{"compound": "fergusonite TaLuO4", "space_group": "C2/c, no. 15", "method": "r²SCAN", "length of lattice vector a [angstrom]": 6.917, "cell length b [angstrom]": 10.83, "cell parameter along the c axis [angstrom]": 5.025, "crystallographic density D_x [g cm⁻³]": 9.822, "average nearest-neighbor distance ⟨d_NN⟩ [angstrom]": 1.953, "angle between the a and c axes of the conventional cell [deg]": 131.0, "measured": "TaLuO4 (phase not stated): density = 9.75 g/cm³"}